{"formula": "NiZnGe", "sg": "F4̄3m, cubic", "xc": "DFT (r2SCAN)", "bare plasma frequency ω_pl [eV]": 8.16, "root-mean-square Fermi velocity [×10⁵ m/s]": 9.46, "ρ_0λ product [×10⁻¹⁶ Ω m²]": 7.04}
{"formula": "Rb₂Ce₂PaSe₆", "sg": "C2/m, monoclinic", "xc": "r2SCAN+rVV10", "magnetization M [μB/atom]": 0.09}
{"formula": "BaCa2YPd", "sg": "P4/mmm", "xc": "DFT (r2SCAN)", "CIELAB lightness": 79, "a* coordinate in CIELAB color space": 0.00, "yellowness (b*)": 0.00, "metric chroma C*_ab": 0.00}
{"formula": "Ba₄CuInS₆", "sg": "P2₁/c, monoclinic", "xc": "r2SCAN + SOC", "SOC-induced valence-band spin splitting [meV]": 0.00, "valence-band spin-splitting coefficient α [eV Å]": 0.00, "spin-splitting energy ΔE (CB) [meV]": 0.00, "conduction band spin splitting parameter α_c [eV Å]": 0.00}
{"formula": "MgCr4Se8", "sg": "F-43m", "xc": "hybrid DFT (HSE06)", "calculated electronic band gap [eV]": 0.00}
{"formula": "NiGa₂", "sg": "I4/mmm, tetragonal", "xc": "DFT (r2SCAN)", "V_zz(Ni) [×10²¹ V/m²]": -2.29, "η of the EFG at Ni": 0.00, "abs(C_Q) for Ni [MHz]": 8.97, "highest nuclear quadrupole resonance frequency of nickel [MHz]": 4.48}
{"formula": "Fe₁₃Co₃", "sg": "Amm2, orthorhombic", "xc": "DFT (r2SCAN)", "n(Fe 3d) per atom summed over filled states": 6.8, "normalized first moment of the occupied Fe 3d projected density of states about E_F [eV]": -2.43, "n(Co 3d) per atom summed over filled states": 7.8, "normalized first moment of the occupied Co 3d projected density of states about E_F [eV]": -2.64}
{"formula": "Sc₂Ni₂Sn₃", "sg": "Cmcm, orthorhombic", "xc": "DFT (r2SCAN)", "imaginary part of the dielectric constant due to interband transitions at 3 eV": 16, "imaginary part of the dielectric constant due to interband transitions at 5 eV": 9.6}
{"formula": "Mg₄Ag₅Al", "sg": "P4/mmm, tetragonal", "xc": "DFT (r2SCAN)", "elastic constant C11 [GPa]": 101, "elastic constant C12 [GPa]": 63.2, "elastic constant C13 [GPa]": 69.7, "elastic constant C33 [GPa]": 86.7, "elastic constant C44 [GPa]": 59.9, "elastic constant C66 [GPa]": 53.2}
{"formula": "VRuRhZn", "sg": "F4̄3m, cubic", "xc": "DFT (r2SCAN)", "real part of the dielectric constant at a wavelength of 633 nm": 15, "imaginary part of the dielectric function at 633 nm": 47}
{"formula": "YSc2Ni4Ge4", "sg": "Immm", "xc": "DFT (r2SCAN)", "V_zz(Y) [×10²¹ V/m²]": 1.48, "η of the EFG at Y": 0.34, "V_zz(Sc) [×10²¹ V/m²]": -1.28, "η of the EFG at Sc": 0.59, "abs(C_Q) for Sc [MHz]": 6.79, "highest nuclear quadrupole resonance frequency of scandium [MHz]": 1.40}
{"formula": "CaAu₂Zn₂In", "sg": "P3̄m1, trigonal", "xc": "DFT (r2SCAN)", "imaginary part of the dielectric constant due to interband transitions at 3 eV": 9.1, "imaginary part of the dielectric constant due to interband transitions at 5 eV": 5.1}
{"formula": "Li2ZrGeS4", "sg": "P2/m", "xc": "DFT (r2SCAN)", "E_form [eV per atom]": -1.31}
{"formula": "BaPdInGe₂", "sg": "I4mm, tetragonal", "xc": "DFT (r2SCAN)", "remark": "metallic, and in good metals electrons carry most of the heat", "ratio of bulk modulus to shear modulus": 2.13, "longitudinal sound velocity [km s⁻¹]": 3.95, "shear sound velocity [km s⁻¹]": 2.12, "average sound velocity [km s⁻¹]": 2.37, "Debye temp. [K]": 245, "glass limit of κ_lat [W/m·K]": 0.55}
{"formula": "Ba₃NiSb₂O₉", "sg": "P3̄m1, trigonal", "xc": "r2SCAN+U", "Weiss temperature [K]": -73}
{"formula": "Tm₂Os₃Ga₁₀", "sg": "P4/mbm, tetragonal", "xc": "DFT (r2SCAN)", "imaginary part of the dielectric constant due to interband transitions at 0.5 eV": 43, "imaginary part of the dielectric constant due to interband transitions at 0.75 eV": 20, "imaginary part of the dielectric constant due to interband transitions at 1 eV": 19, "imaginary part of the dielectric constant due to interband transitions at 1.25 eV": 23, "imaginary part of the dielectric constant due to interband transitions at 1.5 eV": 16, "imaginary part of the dielectric constant due to interband transitions at 2 eV": 16}
{"formula": "MgHg2CdTe4", "sg": "I-42m", "xc": "r2SCAN+rVV10 shifted to the HSE06 gap", "calculated offset of the absorption onset above the band gap [eV]": 0.04, "photon energy at which the direct absorption coefficient reaches 10 μm⁻¹ [eV]": 2.27, "α_dir(589 nm) [per μm]": 7.3, "limiting efficiency of a 0.5-micrometre-thick solar cell based on the direct absorption spectrum [%]": 31.3}
{"formula": "Ba4PuN5", "sg": "I4", "xc": "hybrid DFT (HSE06)", "calculated E_g (direct) [eV]": 1.75}
{"formula": "BaSrSn2", "sg": "Cmcm", "xc": "DFT (r2SCAN)", "elastic constant C44 [GPa]": 18.7, "elastic constant C55 [GPa]": 30.0, "elastic constant C66 [GPa]": 21.9}
{"formula": "CaLa₂Cu", "sg": "Cmcm, orthorhombic", "xc": "DFT (r2SCAN)", "imaginary part of the dielectric constant due to interband transitions at 0.5 eV": 62, "imaginary part of the dielectric constant due to interband transitions at 0.75 eV": 49, "imaginary part of the dielectric constant due to interband transitions at 1 eV": 37, "imaginary part of the dielectric constant due to interband transitions at 1.25 eV": 31, "imaginary part of the dielectric constant due to interband transitions at 1.5 eV": 27, "imaginary part of the dielectric constant due to interband transitions at 2 eV": 19}
{"formula": "Cu2(NO3)4·5H2O", "sg": "C2/c", "xc": "r2SCAN+rVV10", "bulk modulus [GPa]": 26}
{"formula": "ScAgAl", "sg": "P6̄2m, hexagonal", "xc": "DFT (r2SCAN)", "optical reflectivity R at 450 nm [%]": 49, "optical reflectivity R at 550 nm [%]": 57, "optical reflectivity R at 633 nm [%]": 57, "optical reflectivity R at 650 nm [%]": 57}
{"formula": "Ba₅Ru₂O₁₀", "sg": "C222₁, orthorhombic", "xc": "DFT (r2SCAN)", "ratio of bulk modulus to shear modulus": 2.25, "longitudinal sound velocity [km s⁻¹]": 4.64, "shear sound velocity [km s⁻¹]": 2.45, "average sound velocity [km s⁻¹]": 2.74, "Debye temp. [K]": 322, "glass limit of κ_lat [W/m·K]": 0.83}
{"formula": "SrMnAsF", "sg": "P4/nmm, tetragonal", "xc": "r2SCAN shifted to the HSE06 gap", "refractive index perpendicular to the c axis at 589 nm": 3.17, "index of refraction along c at a wavelength of 589 nm": 2.63}
{"formula": "C₁₃H₉Fe₂NO₆S", "sg": "P1̄, triclinic", "xc": "r2SCAN+rVV10", "average atomic basin volume of nitrogen from Bader analysis [Å^3]": 12.1, "average atomic basin volume of hydrogen from Bader analysis [Å^3]": 6.4, "average atomic basin volume of iron from Bader analysis [Å^3]": 9.3, "average atomic basin volume of carbon from Bader analysis [Å^3]": 10.1, "average atomic basin volume of oxygen from Bader analysis [Å^3]": 18.9, "average atomic basin volume of sulfur from Bader analysis [Å^3]": 22.8}
{"formula": "silver perrhenate (AgReO₄)", "sg": "Pmn2₁, orthorhombic", "xc": "hybrid DFT (HSE06)", "calculated electronic band gap [eV]": 3.88}
{"formula": "C₈H₂₀ClLiO₈", "sg": "C2/c, monoclinic", "xc": "hybrid DFT (HSE06)", "calculated electronic band gap [eV]": 7.57}
{"formula": "Sr2LuTaO6", "sg": "P21/c", "xc": "DFT (r2SCAN)", "electron effective mass for density of states calculations [m_e]": 0.90, "N_c at 300 K [cm^-3]": 2.1e+19, "splitting between the lowest and second-lowest conduction bands [eV]": 0.03, "effective mass of holes [m_e]": 2.4, "DOS effective mass m*_DOS (holes) [m_e]": 3.3, "N_v at 300 K [cm^-3]": 1.5e+20}
{"formula": "SrRuRhB₂", "sg": "I4̄m2, tetragonal", "xc": "DFT (r2SCAN)", "strontium 4d density of states at the Fermi energy per eV per strontium atom": 0.30, "ruthenium 4d density of states at the Fermi energy per eV per ruthenium atom": 0.47, "rhodium 4d density of states at the Fermi energy per eV per rhodium atom": 0.29, "boron 2p density of states at the Fermi energy per eV per boron atom": 0.22}
{"formula": "CrTiMoO6", "sg": "P42nm", "xc": "hybrid DFT (HSE06)", "calculated electronic band gap [eV]": 1.55}
{"formula": "AgAsS", "sg": "Pnma, orthorhombic", "xc": "r2SCAN shifted to the HSE06 gap", "RI at 589 nm (along a)": 3.34, "n_b(589 nm)": 3.00, "index of refraction along c at a wavelength of 589 nm": 3.24}
{"formula": "HgIn₂SnI₄", "sg": "C2/m, monoclinic", "xc": "r2SCAN+rVV10", "V_zz(In) [×10²¹ V/m²]": 3.71, "η of the EFG at In": 0.34, "abs(C_Q) for In [MHz]": 69.2, "highest nuclear quadrupole resonance frequency of indium [MHz]": 11.4, "V_zz(Sn) [×10²¹ V/m²]": 1.03, "η of the EFG at Sn": 0.89}